1. adsorbate-free Si(001)-(2×1), reaction PH3(g) → PH2* + H* (dissociative adsorption; PH2 goes to the Si atom and H to the Ge atom) at the two atoms of one dimer (bare Si and bare Ge), 2.36 nm² surface cell: transition-state theory on r2SCAN+rVV10 (remark: this method missed its lab check on barriers) log10 r (r in s⁻¹ per free site), from the gas phase at 1 Torr and 600 °C 4.8, log10 r (r in s⁻¹ per free site), from the gas phase at 1 Torr and 800 °C 4.4, log10 r (r in s⁻¹ per free site), from the gas phase at 1 Torr and 1000 °C 4.1, log10 k<sub>ads</sub>→TS (k in s⁻¹) at 400 °C 6.6, log10 k<sub>ads</sub>→TS (k in s⁻¹) at 600 °C 8.0, log10 k<sub>ads</sub>→TS (k in s⁻¹) at 800 °C 8.9
2. Si(100)-(2×1):F with one F per dimer atom, etch step (*Si)2(*SiF)SiF + HF(g) → (*Si)(*SiF)SiF2 + *SiH (HF breaking the Si-Si back bond; biaxially strained by +2%), 1.23 nm² surface cell: transition-state theory on RPBE//r2SCAN+rVV10 (remark: r2SCAN+rVV10 missed its lab check on barriers) log₁₀ of the barrier-crossing rate (s⁻¹ per free site) from the gas phase at 25 °C and 1 Torr -21.2, log₁₀ of the barrier-crossing rate (s⁻¹ per free site) from the gas phase at 250 °C and 1 Torr -10.8, log₁₀ of the barrier-crossing rate (s⁻¹ per free site) from the gas phase at 600 °C and 1 Torr -5.2
3. α-cristobalite SiO<sub>2</sub>(101) surface with 4.9 single silanol groups/nm², reaction O-AlMe(OiPr)* + NH2 → O-Al(OiPr)(CH2)* + NH3 (hydrogen abstraction by a radical; following O-H* + AlMe2(OiPr) → O-AlMe(OiPr)* + CH4; the grafted Al is bonded to one O and one OH of the surface), 1.63 nm² supercell: transition-state theory on HSE06-D3(BJ)//r2SCAN+rVV10 (remark: not checked against measurements; a lower path may exist; depends by tenths of an eV on whether the radical is hydrogen-bonded; depends on whether the radical takes a hydrogen bond) log10 of the barrier-crossing rate in s⁻¹ per vacant site from the gas phase at 100 °C and 1 Torr 1.0, log10 of the barrier-crossing rate in s⁻¹ per vacant site from the gas phase at 200 °C and 1 Torr 1.5, log10 of the barrier-crossing rate in s⁻¹ per vacant site from the gas phase at 300 °C and 1 Torr 1.8, log10 of the barrier-crossing rate in s⁻¹ per vacant site from the gas phase at 400 °C and 1 Torr 2.1
4. clean germanium (001) 2×1 surface under an equibiaxial in-plane strain of −3.0%, reaction AsH3(g) → AsH2* + H* (dissociative adsorption) at the two atoms of one dimer (bare Ge and bare Ge), 2.41 nm² surface cell: transition-state theory on rev-vdW-DF2//r2SCAN+rVV10 (remark: r2SCAN+rVV10 missed its lab check on barriers) log10 r (r in s⁻¹ per free site), from the gas phase at 1 Torr and 300 °C 0.7, log10 r (r in s⁻¹ per free site), from the gas phase at 1 Torr and 400 °C 0.9, log10 r (r in s⁻¹ per free site), from the gas phase at 1 Torr and 500 °C 1.1, log10 k<sub>ads</sub>→TS (k in s⁻¹) at 300 °C 6.2, log10 k<sub>ads</sub>→TS (k in s⁻¹) at 400 °C 7.1, log10 k<sub>ads</sub>→TS (k in s⁻¹) at 500 °C 7.8